We ran DFT (r2SCAN) on AuAl2 (Fm-3m) (fluorite-type structure, in shear on (001) along [110], other stresses relaxed) and found that its ε_⊥ (normal to the slip plane) at shear strain γ = 1.4% is 0.0 %, its ε_⊥ (normal to the slip plane) at shear strain γ = 3.5% is -0.2 %, its ε_⊥ (normal to the slip plane) at shear strain γ = 7% is -0.6 % and its ε_⊥ (normal to the slip plane) at shear strain γ = 10.5% is -1.0 %. When cubic SiC (F-43m) (under (110)[001] shear, all other stress components relaxed) is calculated with DFT (r2SCAN), the ε_⊥ (normal to the slip plane) at shear strain γ = 21% is 2.5 %, the ε_⊥ (normal to the slip plane) at shear strain γ = 24.5% is 4.0 %, the ε_⊥ (normal to the slip plane) at shear strain γ = 25.7% is 4.8 %, the ε_⊥ (normal to the slip plane) at shear strain γ = 26.2% is 5.2 %, the ε_⊥ (normal to the slip plane) at shear strain γ = 27.1% is 6.0 % and the ε_⊥ (normal to the slip plane) at shear strain γ = 28% is 7.1 %. We ran DFT (r2SCAN) on WC (P-6m2) (WC-type structure, under a constant hydrostatic tension of 2 GPa, in shear on (0001) along [1-100], other stresses relaxed, stress and strain counted from the hydrostatic state) and found that its ε_⊥ (normal to the slip plane) at shear strain γ = 1.4% is 0.0 %, its ε_⊥ (normal to the slip plane) at shear strain γ = 3.5% is 0.0 %, its ε_⊥ (normal to the slip plane) at shear strain γ = 7% is 0.2 %, its ε_⊥ (normal to the slip plane) at shear strain γ = 10.5% is 0.4 %, its ε_⊥ (normal to the slip plane) at shear strain γ = 12.2% is 0.5 % and its ε_⊥ (normal to the slip plane) at shear strain γ = 14% is 0.7 %. We ran DFT (r2SCAN) on cubic ZrC (Fm-3m) (under (110)[1-10] shear, all other stress components relaxed) and found that its ε_⊥ (normal to the slip plane) at shear strain γ = 1.4% is 0.0 %, its ε_⊥ (normal to the slip plane) at shear strain γ = 3.5% is 0.1 %, its ε_⊥ (normal to the slip plane) at shear strain γ = 7% is 0.5 % and its ε_⊥ (normal to the slip plane) at shear strain γ = 10.5% is 1.2 %. We ran DFT (r2SCAN) on cubic CdS (F-43m) (under (111)[11-2] shear, all other stress components relaxed) and found that its ε_⊥ (normal to the slip plane) at shear strain γ = 21% is -1.1 %, its ε_⊥ (normal to the slip plane) at shear strain γ = 24.5% is -1.5 %, its ε_⊥ (normal to the slip plane) at shear strain γ = 28% is -2.1 %, its ε_⊥ (normal to the slip plane) at shear strain γ = 31.5% is -2.6 %, its ε_⊥ (normal to the slip plane) at shear strain γ = 35% is -3.1 % and its ε_⊥ (normal to the slip plane) at shear strain γ = 38.5% is -3.6 %. We ran DFT (r2SCAN) on hexagonal Os (P6_3/mmc) (under (0001)[2-1-10] shear, all other stress components relaxed) (remark: past the first instability in r2SCAN) and found that its ε_⊥ (normal to the slip plane) at shear strain γ = 10.5% is 1.0 %, its ε_⊥ (normal to the slip plane) at shear strain γ = 12.2% is 1.2 %, its ε_⊥ (normal to the slip plane) at shear strain γ = 14% is 1.5 %, its ε_⊥ (normal to the slip plane) at shear strain γ = 15.6% is 1.8 %, its ε_⊥ (normal to the slip plane) at shear strain γ = 17.5% is 2.2 % and its ε_⊥ (normal to the slip plane) at shear strain γ = 21% is 3.1 %. We ran DFT (r2SCAN) on hexagonal Hf (P6_3/mmc) (under (10-10)[-12-10] shear, all other stress components relaxed) and found that its ε_⊥ (normal to the slip plane) at shear strain γ = 1.4% is 0.0 %, its ε_⊥ (normal to the slip plane) at shear strain γ = 3.5% is 0.1 %, its ε_⊥ (normal to the slip plane) at shear strain γ = 7% is 0.6 %, its ε_⊥ (normal to the slip plane) at shear strain γ = 8.8% is 1.0 %, its ε_⊥ (normal to the slip plane) at shear strain γ = 10.5% is 1.6 % and its ε_⊥ (normal to the slip plane) at shear strain γ = 11.2% is 1.9 %. When ZnO (P63mc) (wurtzite structure, in biaxial tension in (10-10), equal strains in the plane, free along its normal) is calculated with DFT (r2SCAN), the ε_zz at ε_xx = ε_yy = 0.8% is -0.9 %, the ε_zz at ε_xx = ε_yy = 2% is -2.3 %, the ε_zz at ε_xx = ε_yy = 4% is -4.4 %, the ε_zz at ε_xx = ε_yy = 6% is -6.5 %, the ε_zz at ε_xx = ε_yy = 8% is -8.4 % and the ε_zz at ε_xx = ε_yy = 10% is -10.2 %. When cubic GaSb (F-43m) (under equibiaxial tensile strain in the (110) plane, relaxed along the normal) is calculated with DFT (r2SCAN), the ε_zz at ε_xx = ε_yy = 0.8% is -0.4 %, the ε_zz at ε_xx = ε_yy = 2% is -0.9 %, the ε_zz at ε_xx = ε_yy = 4% is -1.7 %, the ε_zz at ε_xx = ε_yy = 6% is -2.3 %, the ε_zz at ε_xx = ε_yy = 8% is -2.9 % and the ε_zz at ε_xx = ε_yy = 10% is -3.4 %. When Cu3Sn (Pmmn) (D0a structure, axes b < c < a, in shear on (010) along [001], other stresses relaxed) is calculated with DFT (r2SCAN), the ε_⊥ (normal to the slip plane) at shear strain γ = 1.4% is 0.0 %, the ε_⊥ (normal to the slip plane) at shear strain γ = 3.5% is 0.3 %, the ε_⊥ (normal to the slip plane) at shear strain γ = 7% is 0.9 %, the ε_⊥ (normal to the slip plane) at shear strain γ = 8.8% is 1.3 %, the ε_⊥ (normal to the slip plane) at shear strain γ = 10.5% is 1.7 % and the ε_⊥ (normal to the slip plane) at shear strain γ = 12.2% is 2.2 %. When monoclinic Ni3Sn4 (C2/m) (Ni3Sn4-type structure, axes b < c < a, β = 105°, in shear on (100) along [010], other stresses relaxed) is calculated with DFT (r2SCAN), the ε_⊥ (normal to the slip plane) at shear strain γ = 21% is 0.8 %, the ε_⊥ (normal to the slip plane) at shear strain γ = 24.5% is 1.6 %, the ε_⊥ (normal to the slip plane) at shear strain γ = 26.2% is 2.4 % and the ε_⊥ (normal to the slip plane) at shear strain γ = 28% is 6.1 %. When cubic ZrN (Fm-3m) (under (111)[-1-12] shear, all other stress components relaxed) is calculated with DFT (r2SCAN), the ε_⊥ (normal to the slip plane) at shear strain γ = 1.4% is 0.0 %, the ε_⊥ (normal to the slip plane) at shear strain γ = 3.5% is 0.1 %, the ε_⊥ (normal to the slip plane) at shear strain γ = 7% is 0.4 %, the ε_⊥ (normal to the slip plane) at shear strain γ = 10.5% is 1.1 %, the ε_⊥ (normal to the slip plane) at shear strain γ = 14% is 2.0 % and the ε_⊥ (normal to the slip plane) at shear strain γ = 17.5% is 3.1 %.